Simulation summary

ZrIrLiAl (F-43m), at the lattice parameters of ZrIrCuAl | HSE12s | lowest optical-branch frequency at the BZ center (negative for an imaginary mode) 144.3 cm⁻¹
MgSnBr6 (R-3) | r2SCAN+D3(BJ) | calculated min. direct gap 1.655 eV